{"compound": "Na2HF", "space_group": "P4/mmm", "method": "PET-MAD-S 1.6 (machine-learned potential)", "θD^el [K]": 508.7}
{"compound": "L12 AgPt3", "space_group": "Pm-3m", "method": "EAM (force field)", "θD^el [K]": 251.0}
{"compound": "Mg1 O3 Os1", "space_group": "R-3c", "method": "DFT (PBE)", "θD^el [K]": 420.1}
{"compound": "Cd2 S1 Se1", "space_group": "P-4m2", "method": "DFT (PBEsol)", "θD^el [K]": 198.3}
{"compound": "Ni1 Ru5", "space_group": "Pmn2_1", "method": "DFT (PBE)", "θD^el [K]": 500.9}
{"compound": "Ag1 Au4 In5", "space_group": "Pm", "method": "PET-MAD-S 1.6 (machine-learned potential)", "θD^el [K]": 123.1}
{"compound": "In1 N4 Sc3", "space_group": "Pm-3m", "method": "LAK", "θD^el [K]": 742.1}
{"compound": "RhNi4", "space_group": "Immm", "method": "MACE-MPA-0 (machine-learned potential)", "θD^el [K]": 464.1}
{"compound": "Al1 In1 N2", "space_group": "Pmn2_1", "method": "DFT (PBE)", "θD^el [K]": 543.1}
{"compound": "Cd1 F6 H2 Mg3", "space_group": "C2/m", "method": "SevenNet-0 (machine-learned potential)", "θD^el [K]": 371.0}
{"compound": "Ge1 Ni1 Pt1 Si1", "space_group": "Pmc2_1", "method": "DFT (PBEsol)", "θD^el [K]": 379.1}
{"compound": "C1 Ge1 Re2 Y1", "space_group": "Cmcm", "method": "PET-MAD-S 1.6 (machine-learned potential)", "θD^el [K]": 325.0}
{"compound": "Br3 Cl1 Na4", "space_group": "Pm-3m", "method": "DFT (PBEsol)", "θD^el [K]": 232.7}
{"compound": "Cd1 Pb1 Se3 Sn1", "space_group": "Cm", "method": "PET-OMat-S (machine-learned potential)", "θD^el [K]": 175.1}
{"compound": "Cd3 Hg1 Te4", "space_group": "P-43m", "method": "DFT-LDA", "θD^el [K]": 160.7}
{"compound": "Ge1 O8 Si2 Ti1", "space_group": "C2", "method": "DFT (PBEsol)", "θD^el [K]": 375.2}